Computed values

| compound | space group | theory | remark | result |
|---|---|---|---|---|
| tetragonal HfNi$_2$Si$_2$ | P4/nmm, #129 | PBEsol | - | C$_{33}$ 234.9 GPa; C$_{44}$ 94.43 GPa; polycrystalline Poisson's ratio ν (Hill average) 0.334; polycrystalline longitudinal elastic wave velocity v$_l$ 5.705 km s⁻¹; shear sound speed (polycrystalline) 2.846 km s⁻¹; elastic-constant Debye temperature T$_D$ 402.3 K |
| Sc3PtGa5 | P-62m | PBEsol | - | C$_{33}$ 192.2 GPa; C$_{44}$ 90.23 GPa; polycrystalline Poisson's ratio ν (Hill average) 0.233; polycrystalline longitudinal elastic wave velocity v$_l$ 5.321 km s⁻¹; shear sound speed (polycrystalline) 3.139 km s⁻¹; elastic-constant Debye temperature T$_D$ 402.2 K |
| Mg4IrCu2 | R-3m | PBEsol | - | C$_{33}$ 111.3 GPa; C$_{44}$ 35.31 GPa; polycrystalline Poisson's ratio ν (Hill average) 0.312; polycrystalline longitudinal elastic wave velocity v$_l$ 4.430 km s⁻¹; shear sound speed (polycrystalline) 2.315 km s⁻¹; elastic-constant Debye temperature T$_D$ 302.1 K |
| tetragonal NbCo$_2$Al$_3$ | P4/mmm, #123 | PBEsol | - | C$_{33}$ 250.2 GPa; C$_{44}$ 139.2 GPa; polycrystalline Poisson's ratio ν (Hill average) 0.258; polycrystalline longitudinal elastic wave velocity v$_l$ 7.079 km s⁻¹; shear sound speed (polycrystalline) 4.044 km s⁻¹; elastic-constant Debye temperature T$_D$ 570.2 K |
| tetragonal K$_5$AuO$_2$Te | P4/mmm, #123 | PBEsol | - | C$_{33}$ 59.34 GPa; C$_{44}$ 7.88 GPa; polycrystalline Poisson's ratio ν (Hill average) 0.293; polycrystalline longitudinal elastic wave velocity v$_l$ 3.395 km s⁻¹; shear sound speed (polycrystalline) 1.835 km s⁻¹; elastic-constant Debye temperature T$_D$ 198.2 K |
| tetragonal Zr$_2$PdGa | P4/mmm, #123 | PBEsol | - | C$_{33}$ 201.1 GPa; C$_{44}$ 78.89 GPa; polycrystalline Poisson's ratio ν (Hill average) 0.331 |
| SnZnBeGeP4 | #82 | PBEsol | - | C$_{33}$ 132.1 GPa; C$_{44}$ 63.31 GPa; maximum zone-centre vibrational frequency of the computational cell 550.5 1/cm; enthalpy of mixing ΔH$_{mix}$ from the I$\bar{4}$ end members Be$_2$SnGeP$_4$ and Zn$_2$SnGeP$_4$ 15.73 meV atom⁻¹; polycrystalline Poisson's ratio ν (Hill average) 0.244; polycrystalline longitudinal elastic wave velocity v$_l$ 5.997 km s⁻¹ |
| Al2B3P4As | R3m | PBEsol | - | C$_{33}$ 293.6 GPa; C$_{44}$ 54.14 GPa; polycrystalline Poisson's ratio ν (Hill average) 0.235; Vickers hardness H$_V$ from an empirical formula 11.17 GPa; polycrystalline longitudinal elastic wave velocity v$_l$ 8.302 km s⁻¹; shear sound speed (polycrystalline) 4.886 km s⁻¹ |
| hexagonal MoRu$_7$ | P$\bar{6}$m2, #187 | PBEsol | - | C$_{33}$ 670.0 GPa; C$_{44}$ 182.1 GPa; polycrystalline Poisson's ratio ν (Hill average) 0.261; polycrystalline longitudinal elastic wave velocity v$_l$ 6.920 km s⁻¹; shear sound speed (polycrystalline) 3.934 km s⁻¹; elastic-constant Debye temperature T$_D$ 545.9 K |
| tetragonal SrAg$_2$GaGe | I4mm, #107 | PBEsol | - | C$_{33}$ 111.7 GPa; C$_{44}$ 35.19 GPa; polycrystalline Poisson's ratio ν (Hill average) 0.307; polycrystalline longitudinal elastic wave velocity v$_l$ 3.964 km s⁻¹; shear sound speed (polycrystalline) 2.090 km s⁻¹; elastic-constant Debye temperature T$_D$ 252.4 K |
| tetragonal ScTiSi | P4/nmm, #129 | optPBE-vdW | - | C$_{33}$ 212.8 GPa; C$_{44}$ 60.87 GPa; polycrystalline Poisson's ratio ν (Hill average) 0.280 |
| tetragonal BaCaSb | P4/nmm, #129 | PBEsol | - | C$_{33}$ 55.40 GPa; C$_{44}$ 1.39 GPa; polycrystalline Poisson's ratio ν (Hill average) 0.387 |
| LaCoPdSb2 | P4/nmm | PBEsol | - | C$_{33}$ 177.2 GPa; C$_{44}$ 42.29 GPa; polycrystalline Poisson's ratio ν (Hill average) 0.330; polycrystalline longitudinal elastic wave velocity v$_l$ 4.434 km s⁻¹; shear sound speed (polycrystalline) 2.232 km s⁻¹; elastic-constant Debye temperature T$_D$ 272.6 K |
| Ti6CoCu | I4/mmm | PBEsol | - | C$_{33}$ 168.2 GPa; C$_{44}$ 79.67 GPa; polycrystalline Poisson's ratio ν (Hill average) 0.317; polycrystalline longitudinal elastic wave velocity v$_l$ 6.125 km s⁻¹; shear sound speed (polycrystalline) 3.171 km s⁻¹; elastic-constant Debye temperature T$_D$ 430.5 K |
| tetragonal TiCo$_2$Al$_2$ | I4mm, #107 | PBEsol | - | C$_{33}$ 192.7 GPa; C$_{44}$ 110.0 GPa; polycrystalline Poisson's ratio ν (Hill average) 0.284; polycrystalline longitudinal elastic wave velocity v$_l$ 6.884 km s⁻¹; shear sound speed (polycrystalline) 3.783 km s⁻¹; elastic-constant Debye temperature T$_D$ 541.5 K |
| hexagonal HfTaNb$_4$N$_6$ | P$\bar{6}$m2, #187 | PBEsol | - | C$_{33}$ 658.6 GPa; C$_{44}$ 191.1 GPa; polycrystalline Poisson's ratio ν (Hill average) 0.246 |
| hexagonal La$_6$ZnBi$_2$ | P$\bar{6}$2m, #189 | PBEsol | - | C$_{33}$ 60.63 GPa; C$_{44}$ 24.94 GPa; polycrystalline Poisson's ratio ν (Hill average) 0.340; polycrystalline longitudinal elastic wave velocity v$_l$ 3.051 km s⁻¹; shear sound speed (polycrystalline) 1.504 km s⁻¹; elastic-constant Debye temperature T$_D$ 159.3 K |
| tetragonal Nb$_2$Ni | I4/mcm, #140 | PBEsol | - | C$_{33}$ 332.6 GPa; C$_{44}$ 67.59 GPa; polycrystalline Poisson's ratio ν (Hill average) 0.358; polycrystalline longitudinal elastic wave velocity v$_l$ 5.768 km s⁻¹; shear sound speed (polycrystalline) 2.714 km s⁻¹; elastic-constant Debye temperature T$_D$ 366.8 K |
| tetragonal ScNi$_5$Al$_4$ | P4/mmm, #123 | PBEsol | - | C$_{33}$ 218.7 GPa; C$_{44}$ 99.95 GPa; polycrystalline Poisson's ratio ν (Hill average) 0.328 |
| tetragonal Ca$_2$PdIn$_8$ | P4/mmm, #123 | HSE06 | - | C$_{33}$ 74.46 GPa; C$_{44}$ 27.12 GPa; polycrystalline Poisson's ratio ν (Hill average) 0.292 |
| hexagonal Sc$_2$SbTe | P6$_3$/mmc, #194 | PBEsol | - | C$_{33}$ 113.7 GPa; C$_{44}$ 64.24 GPa; polycrystalline Poisson's ratio ν (Hill average) 0.260; polycrystalline longitudinal elastic wave velocity v$_l$ 4.685 km s⁻¹; shear sound speed (polycrystalline) 2.669 km s⁻¹; elastic-constant Debye temperature T$_D$ 304.0 K |
| tetragonal Y$_4$RuCu$_3$ | P4/mmm, #123 | PBEsol | - | C$_{33}$ 127.6 GPa; C$_{44}$ 40.63 GPa; polycrystalline Poisson's ratio ν (Hill average) 0.302; polycrystalline longitudinal elastic wave velocity v$_l$ 4.522 km s⁻¹; shear sound speed (polycrystalline) 2.410 km s⁻¹; elastic-constant Debye temperature T$_D$ 296.3 K |
| tetragonal RhNi$_2$Zn$_3$ | P4/mmm, #123 | PBEsol | - | C$_{33}$ 246.2 GPa; C$_{44}$ 117.3 GPa; polycrystalline Poisson's ratio ν (Hill average) 0.338 |
| tetragonal Sr$_4$CaZn | P4/mmm, #123 | r2SCAN | - | C$_{33}$ 27.13 GPa; C$_{44}$ 9.66 GPa; polycrystalline Poisson's ratio ν (Hill average) 0.248; polycrystalline longitudinal elastic wave velocity v$_l$ 3.199 km s⁻¹; shear sound speed (polycrystalline) 1.852 km s⁻¹; elastic-constant Debye temperature T$_D$ 172.7 K |
| tetragonal Pt$_3$AgGa$_2$ | P4/mmm, #123 | PBEsol | - | C$_{33}$ 235.7 GPa; C$_{44}$ 35.02 GPa; polycrystalline Poisson's ratio ν (Hill average) 0.394; polycrystalline longitudinal elastic wave velocity v$_l$ 4.018 km s⁻¹; shear sound speed (polycrystalline) 1.678 km s⁻¹; elastic-constant Debye temperature T$_D$ 229.4 K |
| tetragonal Mo$_5$Pt$_4$ | I4/mmm, #139 | PBEsol | - | C$_{33}$ 397.5 GPa; C$_{44}$ 180.1 GPa; polycrystalline Poisson's ratio ν (Hill average) 0.313; polycrystalline longitudinal elastic wave velocity v$_l$ 5.408 km s⁻¹; shear sound speed (polycrystalline) 2.820 km s⁻¹; elastic-constant Debye temperature T$_D$ 380.6 K |
| monoclinic Ba$_3$Pd$_7$In$_2$ | C2/m, #12 | PBEsol | doubtful: it relaxed to a cell whose proportions differ from the given one's by over 8% | C$_{33}$ 152.9 GPa; C$_{44}$ 28.21 GPa; polycrystalline Poisson's ratio ν (Hill average) 0.329; polycrystalline longitudinal elastic wave velocity v$_l$ 3.750 km s⁻¹; shear sound speed (polycrystalline) 1.891 km s⁻¹; elastic-constant Debye temperature T$_D$ 228.6 K |
| hexagonal Cr$_4$InAlC$_2$ | P$\bar{6}$m2, #187 | PBEsol | - | C$_{33}$ 347.4 GPa; C$_{44}$ 121.7 GPa; polycrystalline Poisson's ratio ν (Hill average) 0.232; polycrystalline longitudinal elastic wave velocity v$_l$ 7.251 km s⁻¹; shear sound speed (polycrystalline) 4.284 km s⁻¹; elastic-constant Debye temperature T$_D$ 626.6 K |
| Hf6CuAs2 | P-62m | PBEsol | - | C$_{33}$ 194.7 GPa; C$_{44}$ 97.28 GPa; polycrystalline Poisson's ratio ν (Hill average) 0.272; polycrystalline longitudinal elastic wave velocity v$_l$ 4.384 km s⁻¹; shear sound speed (polycrystalline) 2.455 km s⁻¹; elastic-constant Debye temperature T$_D$ 307.6 K |
| Au3Zn | R-3m | PBEsol | - | C$_{33}$ 227.8 GPa; C$_{44}$ 28.02 GPa; polycrystalline Poisson's ratio ν (Hill average) 0.427 |
| Co4ZnGa3 | R-3m | PBEsol | - | C$_{33}$ 375.6 GPa; C$_{44}$ 86.41 GPa; polycrystalline Poisson's ratio ν (Hill average) 0.288; polycrystalline longitudinal elastic wave velocity v$_l$ 5.958 km s⁻¹; shear sound speed (polycrystalline) 3.251 km s⁻¹; elastic-constant Debye temperature T$_D$ 479.9 K |
| Mg2Pd3Sn | P-3m1 | PBEsol | - | C$_{33}$ 220.5 GPa; C$_{44}$ 32.09 GPa; polycrystalline Poisson's ratio ν (Hill average) 0.358; polycrystalline longitudinal elastic wave velocity v$_l$ 4.545 km s⁻¹; shear sound speed (polycrystalline) 2.135 km s⁻¹; elastic-constant Debye temperature T$_D$ 283.1 K |